Computed values

amorphous InGaZnO$_4$ containing an H_i defect, charge state q = -1, hydroxyl with r(O–In) = 2.19, 2.27 Å and r(H···O) = 1.92 Å to the next O; r2SCAN (remark: a learned potential made the glass; this method's wavenumbers just missed their lab check); harmonic O-H stretch wavenumber 3420 cm-1; O-H bond length 0.981 Å; Bader charge of H 0.59 e